DFT results

[PET-OMat-S (machine-learned potential)] NbMg3N3 (space group Cmcm): ΔE_f = -0.75 eV/atom
[RPA@r2SCAN] CaAlBSnO6 (space group R3) (remark: doubtful: it includes the strain energy of another functional's geometry): ΔE_f = -2.62 eV/atom